First-principles data

Within rev-vdW-DF2, NH$_3$(ads) on clean Re(0001) (coverage 0.95 per nm², intact) is found to have a shortest bond from adsorbate N to surface Re of 2.27 Å.